{"compound": "CsF2", "space_group": "I4/mmm", "method": "r²SCAN", "bulk elastic modulus [GPa]": 22}
{"compound": "La3Al4Sn2", "space_group": "C2/m", "method": "SevenNet-0 (machine-learned potential)", "bulk elastic modulus [GPa]": 58}
{"compound": "ZrTi2Nb6", "space_group": "C2/m", "method": "GGA-PBEsol", "bulk elastic modulus [GPa]": 150}
{"compound": "Fe4Co3Pd", "space_group": "I4/mmm", "method": "GGA-PBEsol", "bulk elastic modulus [GPa]": 210}
{"compound": "Pt2B", "space_group": "Fddd", "method": "PET-MAD-S 1.6 (machine-learned potential)", "bulk elastic modulus [GPa]": 215}
{"compound": "Ca2MgPAs", "space_group": "Cmc21", "method": "PET-MAD-S 1.6+D3(BJ) (machine-learned potential)", "bulk elastic modulus [GPa]": 51}
{"compound": "AtBr2Cl", "space_group": "Cmc21", "method": "LDA", "bulk elastic modulus [GPa]": 22}
{"compound": "FeIr5", "space_group": "Cm", "method": "MACE-MPA-0 (machine-learned potential)", "bulk elastic modulus [GPa]": 320}
{"compound": "Co4Pd8NiPt3", "space_group": "R3m", "method": "PET-OMat-S (machine-learned potential)", "bulk elastic modulus [GPa]": 177}
{"compound": "Zn4SeSTe2", "space_group": "I-4", "method": "SG4", "bulk elastic modulus [GPa]": 60}
{"compound": "Mo2Co3Pt4", "space_group": "C2/m", "method": "EAM (force field)", "bulk elastic modulus [GPa]": 222}
{"compound": "K8Au4P2BiSb", "space_group": "Imm2", "method": "MACE-MPA-0 (machine-learned potential)", "bulk elastic modulus [GPa]": 21}
{"compound": "Cr2FeAl", "space_group": "F-43m", "method": "GGA-PBEsol", "remark": "doubtful", "bulk elastic modulus [GPa]": 212}
{"compound": "Li8Ba2Bi3Sb", "space_group": "Pm", "method": "PET-OMAD-S+D3(BJ) (machine-learned potential)", "bulk elastic modulus [GPa]": 31}
{"compound": "BaGa3Al", "space_group": "I4mm", "method": "GGA-PBEsol", "bulk elastic modulus [GPa]": 54}
{"compound": "YNiSn", "space_group": "P-62m", "method": "GGA-PBEsol", "bulk elastic modulus [GPa]": 105}
{"compound": "nickel digermanide (NiGe2)", "space_group": "Fm-3m", "method": "GGA-PBEsol", "bulk elastic modulus [GPa]": 126}
{"compound": "RhSeI", "space_group": "P21/m", "method": "SevenNet-0+D3(BJ) (machine-learned potential)", "remark": "doubtful: it relaxed to a cell whose proportions differ from the given one's by over 8%", "bulk elastic modulus [GPa]": 21}
{"compound": "PbAt2", "space_group": "Cmc21", "method": "LDA", "bulk elastic modulus [GPa]": 17}
{"compound": "Cs2PdAuO4", "space_group": "Amm2", "method": "GGA-PBEsol", "bulk elastic modulus [GPa]": 29}
{"compound": "Ti8Al2CN5", "space_group": "P-3m1", "method": "GGA-PBEsol", "bulk elastic modulus [GPa]": 208}
{"compound": "Ga2Te5", "space_group": "C2/m", "method": "rVV10", "bulk elastic modulus [GPa]": 23}
{"compound": "MgLa2N2", "space_group": "I4/mmm", "method": "GGA-PBEsol", "bulk elastic modulus [GPa]": 93}
{"compound": "BaMg2Au", "space_group": "R3m", "method": "PET-OMAD-S (machine-learned potential)", "bulk elastic modulus [GPa]": 29}